r²SCAN+rVV10 gives ordered GaP0.5As0.5 [Cm] a formation energy of -0.46 eV/atom.
PBEsol predicts that InAlO3 [R3m] has a formation energy of -2.37 eV/atom.
LDA gives CsF6LiZr [P312] a formation energy of -3.62 eV/atom.
HSE06 gives TiTa2NbC2 [Pm] a formation energy of -0.75 eV/atom.
rSCAN predicts that Se4VY [I4_1/a] (remark: doubtful: it includes the strain energy of another functional's geometry) has a formation energy of -1.11 eV/atom.
r2SCAN gives ordered In0.875Al0.125Sb [R3m] a formation energy of -0.24 eV/atom.
HSE06 predicts that AsAuBa2 [R3m] (remark: doubtful: it includes the strain energy of another functional's geometry) has a formation energy of -1.00 eV/atom.
r²SCAN-L gives CdCuO4V [Cmcm] a formation energy of -1.77 eV/atom.
r2SCAN gives Hg2SeTe [I-42d] a formation energy of -0.21 eV/atom.
PBEsol predicts that Ba3OSi [Imma] has a formation energy of -1.29 eV/atom.
r²SCAN+rVV10 gives Ni2Al [Cmc21] a formation energy of -0.30 eV/atom.
r²SCAN+rVV10 gives ilmenite-type ZnSiO3 [R-3] a formation energy of -2.44 eV/atom. In experiments on ZnSiO3 (phase not stated), the formation enthalpy is -294.6 kcal/mol (298 K).
WC predicts that tantalum digermanide [P4/nmm] has a formation energy of -0.20 eV/atom.
r2SCAN gives AgCuZr [P4/nmm] a formation energy of -0.03 eV/atom.
r²SCAN+D3(BJ)+SOC gives ordered Ba0.5Sr0.5Al2 [Imm2] a formation energy of -0.28 eV/atom.
LDA predicts that BCa3O3P [P6_3/mmc] has a formation energy of -2.57 eV/atom.